{"compound": "isolated Cu adatom at an In-alloyed B-type step edge on Cu(111) (In in alternate edge sites)", "method": "r2SCAN+rVV10", "remark": "the adatom is metastable, as it's lower once it enters or rearranges the surface; the added element's arrangement is assumed", "d(Cu)_min at the bottom of the step [Å]": 2.37, "atoms-in-molecules (Bader) charge at the step foot [e]": -0.01, "size of the Hirshfeld local spin moment at the step foot [Bohr magnetons]": 0.00}
{"compound": "isolated Mo adatom on 2 ML of pseudomorphic Cu on Ru(0001)", "method": "r2SCAN+rVV10", "remark": "a lower site may have been missed; functionals disagree on its spin; the added element's arrangement is assumed", "shortest adatom–Cu bond length at the saddle point of the hop with the lowest activation energy [Å]": 2.53, "adatom z coordinate at the saddle point of the easiest hop, with the clean surface's topmost atom at z = 0 [Å]": 1.94, "Bader charge at the saddle point of the lowest-barrier hop [e]": 0.33, "magnitude of the adatom's Hirshfeld magnetic moment (spin only) at the easiest hop's transition state [Bohr magnetons]": 4.21}